formula & symmetry & functional & remark & result & observed \\
\hline
Ir$_2$UGe$_2$ & P4/nmm, tetragonal & r2SCAN meta-GGA & - & formation energy -0.7 eV/atom & - \\
Ti$_8$Gd$_7$O$_{26}$ & P1, triclinic & r²SCAN+U & the magnetic order is undecided & magnetic moment 0.2 μB/atom & - \\
triple perovskite Os$_2$Ba$_3$LiO$_9$ & - & r²SCAN, from the Fermi surface & - & mean plasma frequency 0.59 eV & - \\
AgAl3As2Se2 & P-4m2 & a thermal average over PBEsol's bands (fitted to HSE06's) & - & electrons' conductivity mass on HSE06's bands 0.188 mₑ & - \\
Ru$_2$Ba$_3$O$_9$ & R-3m, rhombohedral & r2SCAN meta-GGA & - & volume 14 Å³/atom & - \\
HgGeS & Pmmn, orthorhombic & r²SCAN+rVV10, for the best-conducting or the mean polarisation & - & photon energy at which transitions between bands give an ε2 of 1 for the best-conducting or the mean polarisation 0.85 eV & - \\
CdLi$_2$GeTe$_4$ & I-42m, tetragonal & HSE06 hybrid DFT & - & calculated least direct gap 1.61 eV & - \\
In2Ta3Cl9 & C2/m & r²SCAN with the gap of HSE06, with independent particles & - & film's extinction coefficient k at 365 nm 0.84; film's refractive index n at 365 nm 2.70 & - \\
β-lanthanum(331) slab & - & r2SCAN meta-GGA & - & work function 2.9 eV & La (phase not stated): work function = 3.3 eV (thermionic) \\
CrK$_2$OF$_5$ & Cmcm, orthorhombic & r²SCAN+U & - & formation energy -2.7 eV/atom & - \\
BeLiAs & P4/nmm, tetragonal & DD-r²SCANH with spin-orbit coupling & - & calculated band gap 1.8 eV & - \\
HfZnN$_2$ & P3m1, trigonal & HSE06 hybrid DFT & - & lattice thermal conductivity along a at 300 K by the Boltzmann equation in HSE06 10.59 W/(m K); lattice thermal conductivity along b at 300 K by the Boltzmann equation in HSE06 10.59 W/(m K); lattice thermal conductivity along c at 300 K by the Boltzmann equation in HSE06 9.08 W/(m K); free path beyond which half of the heat is carried at 300 K by the Boltzmann equation in HSE06 40.3 nm; mean lattice thermal conductivity with one isotope of each element at 300 K by the Boltzmann equation in HSE06 10.23 W/(m K); share of the heat-carrying phonons' scattering that is by four-phonon collisions at 300 K by the Boltzmann equation in HSE06 8.3 % & - \\
xenotime-type lutetium arsenate & - & r2SCAN meta-GGA & - & formation energy -2.6 eV/atom & - \\
Zn$_2$CdMg$_2$Se$_5$ & Imm2, orthorhombic & an optimally tuned hybrid with spin-orbit coupling & - & calculated band gap 3.1 eV & - \\
AgMg2GaSe4 & I-42m & Boltzmann equation in r²SCAN & - & share of the lattice thermal conductivity that is tunnelling between modes at 300 K by the Boltzmann equation in r2SCAN 3.67 %; ratio of the best direction's lattice thermal conductivity to the worst's at 300 K by the Boltzmann equation in r2SCAN 1.07; lattice thermal conductivity in its worst direction at 300 K by the Boltzmann equation in r2SCAN 2.44 W/(m K); mean width of the phonons, as a share of their frequency, at 300 K by the Boltzmann equation in r2SCAN 1.95 %; mean lattice thermal conductivity at 300 K by the Boltzmann equation in r2SCAN 2.56 W/(m K); mean lattice thermal conductivity in r2SCAN at 300 K in grains of 20 nm 0.947 W/(m K) & - \\
Pd$_2$Zr & I4/mmm, tetragonal & r²SCAN, at 300 K with vibrations & - & volume at 300 K with vibrations by r2SCAN 17.34 Å³ per atom & - \\